First-principles data

- Zn at the Σ9 (114)[1-10] symmetric tilt grain boundary in fcc Cu, one solute atom per 1.08 nm²: DFT (PBEsol) (remark: only its sign in r2SCAN was checked against measurements) Rice-Wang change in the work of separation per solute atom (negative if embrittling) (solute at its most stable site on either fracture surface) -0.22 eV
- Ru at the Mo(110)/TaN(0001) coincidence interface with N-terminated WC-type TaN, one solute per 1.05 nm² of interface, lattice-matched at 15:14 surface cells with a 0.4° twist, mismatch strain of 1.4% and -0.7% taken up by TaN: DFT (PBEsol) (remark: the same calculation in r2SCAN missed its lab check; an idealized interface, with no sites tried inside the TaN; the fracture surfaces are metastable) Rice-Wang change in the work of separation per solute atom (negative if embrittling) (solute on the Mo fracture surface) -0.28 eV
- Be solute atom at the [1-10]-axis Σ3 symmetric tilt CSL boundary on the (112) plane of bcc Mo, one segregated atom for every 0.73 nm² of boundary: DFT (r2SCAN) (remark: only its sign was checked against measurements) Rice-Wang change in the work of separation per solute atom (negative if embrittling) (solute at its most stable site on either fracture surface) -0.81 eV, change in the work of separation per area (solute at its most stable site on either fracture surface) -0.18 J/m²
- Mn at the coincidence interface of Ru(0001) with two sheets of graphene, 0.82 nm² per solute atom, 13:16 coincidence of surface unit cells, 13.9° in-plane rotation, strain in graphene of -1% and -1%: rev-vdW-DF2 (remark: the same calculation in r2SCAN missed its lab check; an idealized interface, with no sites tried inside the graphene) Rice-Wang change in the work of separation per solute atom (negative if embrittling) (solute on the Ru fracture surface) 0.10 eV
- N at the coincidence interface of Rh(111) with TiN(001), one solute atom per 1.00 nm², matched at 16:11 surface cells, rotated by 4.3°, TiN strained by 2.4% and -0.8%: DFT (PBEsol) (remark: the same calculation in r2SCAN missed its lab check; an idealized interface, with no sites tried inside the TiN) Rice-Wang change in the work of separation per solute atom (negative if embrittling) (solute on the Rh fracture surface) -1.13 eV
- Ag solute atom at the [1-10]-axis Σ3 symmetric tilt CSL boundary on the (111) plane of bcc W, one segregated atom for every 0.70 nm² of boundary: DFT (r2SCAN) (remark: only its sign was checked against measurements) Rice-Wang change in the work of separation per solute atom (negative if embrittling) (solute left where the cleavage finds it) -1.25 eV, change in the work of separation per area (solute left where the cleavage finds it) -0.29 J/m²
- Ge at the coincidence interface of Mo(110) with Ti-terminated TiN(111), one solute atom per 0.98 nm², matched at 14:13 surface cells, rotated by 0.8°, TiN strained by 0.2% and -2.7%: DFT (PBEsol) (remark: the same calculation in r2SCAN missed its lab check; an idealized interface, with no sites tried inside the TiN) Rice-Wang change in the work of separation per solute atom (negative if embrittling) (solute on the Mo fracture surface) -0.96 eV
- interfacial Pt in the coincidence cell of Cu(111) on Ta-terminated trigonal Ta2N(0001), one solute per 0.72 nm² of interface, lattice-matched at 13:9 surface cells with a 13.9° twist, mismatch strain of -1.2% and -1.2% taken up by Ta2N: RPBE (remark: the same calculation in r2SCAN missed its lab check; an idealized interface, with no sites tried inside the Ta2N; the conductor would break within itself first) Rice-Wang change in the work of separation per solute atom (negative if embrittling) (solute on the Ta2N fracture surface) -0.49 eV